Q: What does LAK on r2SCAN geometries give for a Ga atom (bonded to 4 O; 3.97 Å from the defect) at an O vacancy holding two H (charge +2; as one H on metal and a hydroxyl; the missing O was bonded to 1 In, 1 Ga and 1 Zn; nearest metals Ga at 1.8 Å, Zn at 2.1 Å, In at 2.1 Å, Ga at 3.0 Å and Zn at 3.6 Å) in amorphous In-Ga-Zn oxide (In:Ga:Zn = 2:1:1) (remark: such values missed their lab check; a learned potential made the glass; includes a lasting rearrangement of the glass; the sign means little, as η is near 1)?
A: The gallium-71 quadrupolar coupling C_Q is 18.9 MHz.

Task: estimate the DFT (r2SCAN) result for a Ga atom (bonded to 4 O at 1.82 to 1.91 Å) in amorphous InGaZnO4 (cooled at 270 K/ps) (defect-free, quenched sample 1) (remark: such values missed their lab check; a learned potential made the glass).
Answer: gallium-71 quadrupolar coupling C_Q 18.4 MHz and quadrupolar asymmetry parameter η_Q 0.43

Q: What does DFT (r2SCAN) give for a Ga atom (bonded to 5 O at 1.88 to 2.04 Å) (the higher in coupling of 2 such) in amorphous indium gallium zinc oxide with an atomic ratio of In:Ga:Zn = 1:2:1 (sample 4, generated by quenching, no defect introduced) (remark: such values missed their lab check; a learned potential made the glass)?
A: The gallium-71 quadrupolar coupling C_Q is 14.8 MHz and the quadrupolar asymmetry parameter η_Q is 0.56.

Q: What does DFT (r2SCAN) give for a Ga atom (neighbours O at 1.84, 1.85, 1.85 and 1.90 Å; nearest metal Ga at 2.82 Å; 2.01 Å from the defect) at an O vacancy (charge +2; the missing O was bonded to 3 Ga; nearest metals Ga at 2.0 Å, Ga at 2.1 Å, Ga at 2.7 Å, Ga at 3.0 Å and Ga at 3.0 Å) in amorphous Ga₂O₃ (remark: such values missed their lab check; a learned potential made the glass)?
A: The gallium-71 quadrupolar coupling C_Q is 31.1 MHz and the quadrupolar asymmetry parameter η_Q is 0.62.

Q: What does HSE06 on r2SCAN geometries give for a Ga atom (bonded to 4 O; 3.84 Å from the defect) at an O vacancy (charge +2; the missing O was bonded to 2 Ga and 1 Zn; nearest metals Ga at 2.3 Å, Zn at 2.7 Å, Ga at 3.2 Å, Ga at 3.4 Å and Zn at 3.5 Å) in amorphous indium gallium zinc oxide with an atomic ratio of In:Ga:Zn = 1:3:2 (remark: such values missed their lab check; a learned potential made the glass)?
A: The gallium-71 quadrupolar coupling C_Q is -14.7 MHz.

Task: estimate the HSE06 on r2SCAN geometries result for a Ga atom (bonded to 5 O; 3.08 Å from the defect) at interstitial H (charge +1; as a hydroxyl; nearest metals Ga at 2.4 Å, In at 2.7 Å, In at 2.7 Å, Ga at 2.9 Å and Ga at 3.1 Å) in amorphous indium gallium zinc oxide with an atomic ratio of In:Ga:Zn = 4:1:1 (remark: such values missed their lab check; a learned potential made the glass).
Answer: gallium-71 quadrupolar coupling C_Q 6.6 MHz

Q: What does DFT (r2SCAN) give for a Ga atom (bonded to 4 O; 3.23 Å from the defect) at an O vacancy (charge 0; the missing O was bonded to 2 In and 1 Ga; nearest metals Ga at 1.5 Å, In at 1.7 Å, In at 2.7 Å, Ga at 3.1 Å and Ga at 3.2 Å) in a-In-Ga-O (cation ratio In:Ga = 1:1) (remark: such values missed their lab check; a learned potential made the glass)?
A: The gallium-71 quadrupolar coupling C_Q is 20.3 MHz and the quadrupolar asymmetry parameter η_Q is 0.47.

Task: estimate the HSE06 on r2SCAN geometries result for a Ga atom (bonded to 4 O; 3.11 Å from the defect) at interstitial H (charge +1; as a hydroxyl; nearest metals In at 2.7 Å, In at 2.8 Å, In at 2.9 Å, In at 2.9 Å and In at 3.0 Å) in amorphous indium gallium zinc oxide with an atomic ratio of In:Ga:Zn = 2:3:1 (remark: such values missed their lab check; a learned potential made the glass; the sign means little, as η is near 1).
Answer: gallium-71 quadrupolar coupling C_Q -11.1 MHz